DFT results

According to DFT-PBE, a neutral O vacancy in Rb2Sn2O3 (space group R-3m) (28-atom cell, from the pure elements) has a formation energy of 3.94 eV.
At the DFT-r2SCAN level, neutral antisite niobium on the tantalum sublattice (NbTa) (site 1 of 2) in orthorhombic ordered Ta0.75Nb0.25C (space group Cmmm) (32-atom cell, from the pure elements) shows a formation energy of 0.07 eV.
At the DFT-PBE level, a neutral missing nickel atom (VNi) (next to 3 Lu, 4 Sb and 1 Sc) in rhombohedral LuScNi2Sb2 (space group R3m) (24-atom cell, from the pure elements) (remark: doubtful: it includes the strain energy of another functional's geometry) shows a formation energy of 0.71 eV.
At the rev-vdW-DF2 level, neutral interstitial hydrogen (H_i) in 2H-MoSe2 (space group P63/mmc) (24-atom cell, Se-rich) shows a formation energy of 1.08 eV.
At the DFT-r2SCAN level, a neutral missing oxygen atom (VO) (site 2 of 5) in tetragonal Ba4Zr3SnO12 (space group P4/mmm) (40-atom cell, from the pure elements) shows a formation energy of 7.01 eV.
At the DFT (LDA) level, neutral interstitial hydrogen (H_i) in rock-salt ScC (54-atom cell, Sc-rich) (remark: doubtful: it includes the strain energy of another functional's geometry) shows a formation energy of -1.09 eV.
At the MACE-MPA-0 (machine-learned potential) level, neutral antisite zinc on the selenium sublattice (ZnSe) in cubic ordered ZnTe0.25Se0.75 (space group P-43m) (32-atom cell, from the pure elements) shows a formation energy of 3.12 eV.
According to DFT-PBE, a neutral O interstitial in In5P2As3 (space group Imm2) (30-atom cell, from the pure elements) has a formation energy of -1.32 eV.